Simulation summary

formula, space group, system, method, result
YbCuBi, "P6_3mc, hexagonal", "(10-10) surface, film thickness 15.9 Å", hybrid DFT (HSE06), calculated band gap 0.00 eV
CaCu2O3, "Pmmn, orthorhombic", "In at the Ca position, 1 of 8 replaced", DFT (PBEsol), substitution energy 3.21 eV
NbCr2SeS5, "Cm, monoclinic", -, hybrid DFT (HSE06), net magnetic moment 0.59 μB per atom
TiNi6Ge6, P6/mmm, -, DFT (PBEsol), formation energy -0.41 eV per atom